Simulation summary

rev-vdW-DF2 gives the step Ru(acac)2(CO)₂* → Ru(acac)(CO)₂* + acac* on an Ru(0001) slab carrying 4.4 preadsorbed C₂H₅ per nm² (1.59 nm² cell, acac: acetylacetonate) (remark: this method missed its lab check on clean surfaces' barriers; the layer rearranges into a higher form than its reference, and a lower one may exist; the search may have missed a lower arrangement of the layer; a lower path may have been missed; any barrier to entering the layer is left out) a transition-state energy relative to the gas-phase reactant of 0.08 eV.